rhombohedral SrNiCu2 (space group R3m, #160) was studied in PBEsol, where its elastic tensor component C13 equals 20.53 GPa, its elastic tensor component C33 equals 107.0 GPa, its elastic tensor component C44 equals 13.02 GPa, its ν_VRH equals 0.304, its vL (polycrystal) equals 4.252 km/s and its isotropic aggregate VS equals 2.255 km/s. Within PBEsol, HfTaB4 (space group Pmmm) is found to have a V/N of 9.3 Å³ per atom. monoclinic Tl2SrPb2Se4 (space group C2/m, #12) was studied in SevenNet-l3i5 (machine-learned potential) (remark: doubtful: it relaxed to a cell whose proportions differ from the given one's by over 8%; without LO-TO splitting), where its ω_max(Γ) equals 169 1/cm. Within LDA, Cr2AlB2 MAB phase is found to have a V/N of 9.1 Å³ per atom. Within r2SCAN, CaBiAsO6 (space group P312) (-0.5% biaxial strain in the (11-20) plane) is found to have a calculated minimum direct band gap of 2.429 eV. monoclinic Sc6Si2Te3Se (space group C2, #5) was studied in r2SCAN+SOC, where its V/N equals 23.1 Å³ per atom. Within optB88-vdW, trigonal NiCuAl2 (space group P3m1, #156) is found to have a V/N of 13.6 Å³ per atom. Within r2SCAN, NbTiC (space group Pmmn) is found to have a V/N of 13.6 Å³ per atom. tetragonal YIn4N5 (space group I-4m2, #119) was studied in PET-MAD-S 1.6 (machine-learned potential) (remark: without LO-TO splitting), where its ω_max(Γ) equals 602 1/cm. tetragonal ordered Mg0.2Cd0.8Te (space group I-4m2, #119) was studied in PET-OMat-S (machine-learned potential), where its lowest Γ-point phonon frequency excluding acoustic modes (imaginary reported as negative) equals 28.68 1/cm. trigonal Al3PAs2 (space group P3m1, #156) (under 1.5 GPa pressure) was studied in r2SCAN, where its volume strain εV equals -1.766 %. Within PBEsol, monoclinic Cs2Ac2SeS3 (space group Pm, #6) (+0.8% strain applied along the [100] axis) is found to have a lowest Γ-point phonon frequency excluding acoustic modes (imaginary reported as negative) of 40.46 1/cm, a ⟨ε∞⟩ of 4.751 and an isotropically averaged refractive index n(λ → ∞) of 2.180. hexagonal Hf2GaC (space group P63/mmc, #194) was studied in r2SCAN+SOC, where its density of states N(E) averaged over approximately EF ± 0.2 eV equals 0.267 states/eV per atom. Within PBEsol, monoclinic KAg2PO3S (space group Cm, #8) (fixed KNa2PO3S cell) is found to have a lowest Γ-point phonon frequency excluding acoustic modes (imaginary reported as negative) of 12.71 1/cm, a ⟨ε∞⟩ of 4.393 and an isotropically averaged refractive index n(λ → ∞) of 2.096. rhombohedral Cu5Ge (space group R32, #155) (+0.8% isotropic strain within the (0001) plane) was studied in r2SCAN (remark: without LO-TO splitting), where its ω_max(Γ) equals 245 1/cm. Within SevenNet-l3i5 (machine-learned potential), rhombohedral Sr2LiO2Br (space group R-3m, #166) is found to have a V/N of 22.7 Å³ per atom.